At the PBEsol on HSE06 geometries level, Sc on the Hf site adjacent to N on the O site in ordered Hf0.5Zr0.5O2 (Pc, no. 7) (polar orthorhombic phase, Hf and Zr in alternate (001) planes, charge +1, spin 1/2, on the O site with 2 Hf and 1 Zr at a mean 2.11 Å, about C1 symmetry, nucleus: Hf with 7 O at 2.08 to 2.29 Å, 3.1 Å from the atom with the most spin) (remark: the isotropic part lacks core polarization) shows an isotropic ¹⁷⁷Hf hyperfine coupling a of 29.3 MHz and an axial ¹⁷⁷Hf hyperfine coupling b (A∥ = a + 2b) of 3.07 MHz.
According to r²SCAN, an O atom (bonded to 1 In, 1 Ga and 1 Zn; 2.93 Å from the defect) at an O vacancy with one H 2.3 Å away (charge -1; as H on metal; the missing O was bonded to 1 In and 2 Ga; the metals nearest to the vacant site are Ga at 1.7 Å, In at 1.7 Å, Ga at 2.2 Å, Zn at 3.2 Å and In at 3.2 Å) in amorphous In-Ga-Zn oxide (In:Ga:Zn = 2:1:1) (remark: not checked against measurements; a learned potential made the glass; it may ionize in a larger cell; metals trap two of the electrons, and in HSE06 such forms are almost never as stable as charge +1; without the cell's charged background, about 0.2 eV higher per unit of positive charge; with the core hole its sign may differ) has an initial-state O 1s binding-energy shift (relative to its element's mean in the defect-free film) of 0.06 eV and an initial-state O 1s binding-energy shift (relative to the same atom without the defect) of -0.07 eV.
At the HSE06 level, Sn on Sb's site in Al4Sb3As (P-43m) (an ordered alloy) (remark: not converged with the cell's size; not checked against measurements) shows an emission width at 300 K (electron capture at charge 0) of 0.24 eV.
According to r²SCAN, H in an interstitial position adjacent to Ca on the Hf site in m-hafnium oxide (charge -1) has a Bader charge of Hf (one atom 3.1 Å from the defect's centre) of 2.66 e, a Bader charge of O (one atom 3.1 Å from the defect's centre) of -1.35 e, a Bader charge of O (mean over 2 atoms 3.2 Å from the defect's centre, the lower in value of 2 sorts there) of -1.35 e, a Bader charge of O (one atom 3.2 Å from the defect's centre, the higher in value of 2 sorts there) of -1.30 e, a Bader charge of Hf (one atom 3.3 Å from the defect's centre) of 2.63 e and a Bader charge of O (one atom 3.5 Å from the defect's centre) of -1.36 e.